Computed values

## unsupported (101) nanosheet comprising 6 cationic layers of t-Hf0.5Zr0.5O2 (P42/nmc), indexed on a 3.6 × 3.6 × 5.2 Å cell, Hf and Zr in alternate planes, with 2 H2O taken up on each face, doped with 1 Ti for Hf per 45 Å² cell, dopants in the outermost cation layer at the face with the higher vacuum level before doping
one-shot HSE06 on r2SCAN+rVV10 orbitals and geometries results
remark: not checked against measurements
energy of solution of rutile TiO2 with formation of monoclinic HfO2: -0.016 eV per Ti